Simulation summary

With r²SCAN on PBEsol geometries, we obtain for randomly distributed Co vacancies in CoSi in P2_13, cubic (12.0 defects per 100 lattice sites, i.e. 24% of the Co sublattice) an approximate Co share of the projected DOS at the Fermi level of 89 % and an approximate Si share of the projected DOS at the Fermi level of 11 %.
With r²SCAN on PBEsol geometries, we obtain for randomly distributed Rh_Al substitutional defects in RhAl in Pm-3m, cubic (2.8 defects per 100 lattice sites, i.e. 6% of the Al sublattice) an approximate Rh share of the projected DOS at the Fermi level of 99 % and an approximate Al share of the projected DOS at the Fermi level of 1 %.
With r²SCAN on PBEsol geometries, we obtain for a-Rh35Al65 (amorphized by a melt-quench cycle) (remark: a learned potential made the glass) an approximate Rh share of the PDOS at E_F of 82 % and an approximate Al share of the PDOS at E_F of 18 %.
Calculations on a-Cu80C20 (amorphized by a melt-quench cycle) with r²SCAN on PBEsol geometries (remark: some light atoms bonded to each other; not fully relaxed; a learned potential made the glass) yield an approximate Cu share of the PDOS at E_F of 89 % and an approximate C share of the PDOS at E_F of 11 %.